Q: What does r2SCAN meta-GGA give for P3S2SbY6 [C2/m, No. 12]?
A: The nearest-neighbour bond length d(Y–P) is 2.75 Å, the nearest-neighbour bond length d(Y–S) is 2.84 Å and the nearest-neighbour bond length d(Y–Sb) is 2.97 Å.

Task: estimate the r2SCAN meta-GGA result for MoPd3 [R-3m, No. 166].
Answer: nearest-neighbour bond length d(Mo–Pd) 2.73 Å and smallest palladium–palladium separation d_min 2.77 Å

Task: estimate the r2SCAN+rVV10 result for Tl2CeGeSe4 [P2/m].
Answer: nearest-neighbour bond length d(Ce–Se) 2.82 Å, nearest-neighbour bond length d(Ge–Se) 2.82 Å and nearest-neighbour bond length d(Tl–Se) 3.26 Å

Task: estimate the r2SCAN meta-GGA result for EuPd3S4 [Pm-3n, No. 223].
Answer: nearest-neighbour bond length d(Pd–S) 2.37 Å and nearest-neighbour bond length d(Eu–S) 2.90 Å

Q: What does r2SCAN meta-GGA give for BaGa2PdPt [I-4m2, No. 119]?
A: The nearest-neighbour bond length d(Pd–Ga) is 2.51 Å, the nearest-neighbour bond length d(Pt–Ga) is 2.51 Å and the nearest-neighbour bond length d(Ba–Ga) is 3.52 Å.

Task: estimate the r2SCAN+U result for MgNiAl4O8 [R3m].
Answer: nearest-neighbour bond length d(Al–O) 1.82 Å, nearest-neighbour bond length d(Mg–O) 1.91 Å and nearest-neighbour bond length d(Ni–O) 2.00 Å

Q: What does r2SCAN meta-GGA give for Ir3Rh3V2 [Pmmm, No. 47]?
A: The smallest rhodium–rhodium separation d_min is 2.67 Å, the nearest-neighbour bond length d(V–Ir) is 2.67 Å and the nearest-neighbour bond length d(Rh–Ir) is 2.68 Å.

Task: estimate the r2SCAN meta-GGA result for Ga3MnSr [I-4m2, No. 119].
Answer: smallest gallium–gallium separation d_min 2.58 Å, nearest-neighbour bond length d(Mn–Ga) 2.62 Å and nearest-neighbour bond length d(Sr–Ga) 3.31 Å

Q: What does r2SCAN meta-GGA give for AgAu2Ba8N [Cmmm, No. 65]?
A: The nearest-neighbour bond length d(Ba–N) is 2.80 Å, the nearest-neighbour bond length d(Ba–Au) is 3.28 Å and the nearest-neighbour bond length d(Ba–Ag) is 3.33 Å.

Q: What does r2SCAN meta-GGA give for BaF6KZn [P312, No. 149]?
A: The nearest-neighbour bond length d(Zn–F) is 1.95 Å, the nearest-neighbour bond length d(K–F) is 2.55 Å and the nearest-neighbour bond length d(Ba–F) is 2.60 Å.

Task: estimate the r2SCAN+U result for uranium(V) oxide [C2/c, No. 15].
Answer: nearest-neighbour bond length d(U–O) 1.95 Å

Q: What does r2SCAN meta-GGA give for CaInLaSn [F-43m, No. 216]?
A: The nearest-neighbour bond length d(Ca–In) is 3.38 Å, the nearest-neighbour bond length d(Ca–Sn) is 3.38 Å and the nearest-neighbour bond length d(La–In) is 3.38 Å.

Task: estimate the r2SCAN+rVV10 result for K2PaSrTe4 [P2/m, No. 10].
Answer: nearest-neighbour bond length d(Pa–Te) 3.07 Å, nearest-neighbour bond length d(Sr–Te) 3.29 Å and nearest-neighbour bond length d(K–Te) 3.43 Å

Task: estimate the r2SCAN meta-GGA result for IrLiO6Te [P-31c, No. 163].
Answer: nearest-neighbour bond length d(Ir–O) 1.96 Å, nearest-neighbour bond length d(Te–O) 1.96 Å and nearest-neighbour bond length d(Li–O) 2.23 Å

Task: estimate the r2SCAN meta-GGA result for Ce2ONCl [P3m1].
Answer: nearest-neighbour bond length d(Ce–N) 2.27 Å, nearest-neighbour bond length d(Ce–O) 2.34 Å and nearest-neighbour bond length d(Ce–Cl) 3.19 Å

Q: What does r2SCAN+rVV10 give for Br3OSc2 [C2/m, No. 12]?
A: The nearest-neighbour bond length d(Sc–O) is 2.06 Å and the nearest-neighbour bond length d(Sc–Br) is 2.70 Å.

Q: What does r2SCAN meta-GGA give for PuCuPF [P4/nmm]?
A: The nearest-neighbour bond length d(Cu–P) is 2.39 Å and the nearest-neighbour bond length d(Pu–F) is 2.51 Å.

Q: What does r2SCAN meta-GGA give for Sc6GaSe3S2 [C2/m]?
A: The nearest-neighbour bond length d(Sc–S) is 2.59 Å, the nearest-neighbour bond length d(Sc–Ga) is 2.64 Å and the nearest-neighbour bond length d(Sc–Se) is 2.74 Å.

Q: What does r2SCAN meta-GGA give for AgAs2O6 [C2/m]?
A: The nearest-neighbour bond length d(As–O) is 1.82 Å and the nearest-neighbour bond length d(Ag–O) is 2.13 Å.

Q: What does r2SCAN meta-GGA give for AuInPd2 [Fm-3m, No. 225]?
A: The nearest-neighbour bond length d(Pd–Au) is 2.79 Å and the nearest-neighbour bond length d(Pd–In) is 2.79 Å.

Q: What does r2SCAN meta-GGA give for Co2In4Sc5 [Pbam, No. 55]?
A: The nearest-neighbour bond length d(Sc–Co) is 2.56 Å, the nearest-neighbour bond length d(Co–In) is 2.78 Å and the nearest-neighbour bond length d(Sc–In) is 2.99 Å.

Task: estimate the r2SCAN meta-GGA result for Hf6CuGa2 [P-62m].
Answer: nearest-neighbour bond length d(Hf–Cu) 2.62 Å and nearest-neighbour bond length d(Hf–Ga) 2.90 Å

Task: estimate the r2SCAN+rVV10 result for Ba2LaSnS5 [Cmc21].
Answer: nearest-neighbour bond length d(Sn–S) 2.43 Å, nearest-neighbour bond length d(La–S) 2.76 Å and nearest-neighbour bond length d(Ba–S) 3.20 Å

Task: estimate the r2SCAN+rVV10 result for PbPo4Sb2 [R-3m, No. 166].
Answer: nearest-neighbour bond length d(Sb–Po) 3.10 Å and nearest-neighbour bond length d(Pb–Po) 3.28 Å

Task: estimate the r2SCAN meta-GGA result for AgBa2O3 [Immm, No. 71].
Answer: nearest-neighbour bond length d(Ag–O) 2.13 Å and nearest-neighbour bond length d(Ba–O) 2.64 Å

Q: What does r2SCAN meta-GGA give for PtRh3Sn2 [Pmc2_1, No. 26]?
A: The nearest-neighbour bond length d(Rh–Sn) is 2.62 Å and the nearest-neighbour bond length d(Pt–Sn) is 2.71 Å.

Task: estimate the r2SCAN+U result for CaFe3O12Si4 [C2, No. 5].
Answer: nearest-neighbour bond length d(Si–O) 1.59 Å, nearest-neighbour bond length d(Fe–O) 2.02 Å and nearest-neighbour bond length d(Ca–O) 2.28 Å

Q: What does r2SCAN meta-GGA give for Ge2Mg4Sr [P4_2/mnm, No. 136]?
A: The nearest-neighbour bond length d(Mg–Ge) is 2.80 Å and the nearest-neighbour bond length d(Sr–Ge) is 3.39 Å.

Q: What does r2SCAN+U give for Cs2F6KMn [I4/mmm, No. 139]?
A: The nearest-neighbour bond length d(Mn–F) is 1.87 Å, the nearest-neighbour bond length d(K–F) is 2.56 Å and the nearest-neighbour bond length d(Cs–F) is 3.15 Å.

Q: What does r2SCAN meta-GGA give for Sc4SiTe [C2/c, No. 15]?
A: The nearest-neighbour bond length d(Sc–Si) is 2.78 Å and the nearest-neighbour bond length d(Sc–Te) is 2.98 Å.

Task: estimate the r2SCAN+rVV10 result for BiCl4Rb [C2/c, No. 15].
Answer: nearest-neighbour bond length d(Bi–Cl) 2.62 Å and nearest-neighbour bond length d(Rb–Cl) 3.23 Å

Q: What does r2SCAN meta-GGA give for Al2AuY3 [P4/mmm, No. 123]?
A: The nearest-neighbour bond length d(Y–Au) is 3.09 Å and the nearest-neighbour bond length d(Y–Al) is 3.15 Å.